Crystal & Space group & System & Functional & Remark & Surface energy [J/m2] \\
\hline
orthorhombic ZrPdGe & Pnma, no. 62 & (001) facet, d_slab = 11.5 Å & r2SCAN+D3(BJ)-ATM & - & 2.46 \\
Nb5IrRh4 & P4/mmm & (101) surface, 5.6 Å film & DFT-LDA & doubtful: it includes the strain energy of another functional's geometry & 3.05 \\
tetragonal TiVMoCo & P4mm, no. 99 & (110) facet, d_slab = 4.3 Å & DFT (PBEsol) & - & 2.47 \\
rhombohedral Na4AgCl5 & R-3m, no. 166 & (11-20) facet, d_slab = 5.9 Å & BLYP & doubtful: it includes the strain energy of another functional's geometry & 0.28 \\
orthorhombic Fe5Co6Al & Immm, no. 71 & (001) facet, d_slab = 6.0 Å & EAM (force field) & - & 1.84 \\
Mg4IrPtSi2 & P-6m2 & (11-20) surface, 8.4 Å film & DFT-LDA & doubtful: it includes the strain energy of another functional's geometry & 1.52 \\
Rh2O3(II)-type Ga2O3 & - & (100) facet, d_slab = 14.7 Å & r2SCAN meta-GGA & - & 1.35 \\
Ca4S3 & R-3m & (10-11) surface, 6.8 Å film & N12 & doubtful: it includes the strain energy of another functional's geometry & 0.93 \\
rhombohedral BaPdZn2 & R3m, no. 160 & (11-20) facet, d_slab = 4.4 Å & MACE-MPA-0 (machine-learned potential) & - & 0.65 \\
RbCdGeAs2 & P-1 & (001) surface, 12.2 Å film & r2SCAN+SOC & doubtful: it includes the strain energy of another functional's geometry & 0.56 \\
tetragonal AgCd2AlS4 & I-42m, no. 121 & (100) facet, d_slab = 8.6 Å & HSE03 & doubtful: it includes the strain energy of another functional's geometry & 0.64 \\
orthorhombic Cr5Co & Cmmm, no. 65 & (100) facet, d_slab = 4.0 Å & DFT (PBEsol) & doubtful & 3.22 \\
orthorhombic In2Te & Cmcm, no. 63 & (010) facet, d_slab = 6.5 Å & MS0 & doubtful: it includes the strain energy of another functional's geometry & 0.28 \\
Zr2TiAu & P4/mmm & (110) surface, 8.8 Å film & vdW-DF & doubtful: it includes the strain energy of another functional's geometry & 1.64 \\
orthorhombic UPb2 & Cmmm, no. 65 & (100) facet, d_slab = 6.7 Å & DFT-LDA & doubtful: it includes the strain energy of another functional's geometry & 0.77 \\
UCu2P2 & P-3m1 & (11-20) surface, 5.8 Å film & PBEsol+D3(BJ)-ATM & doubtful: it includes the strain energy of another functional's geometry & 1.97 \\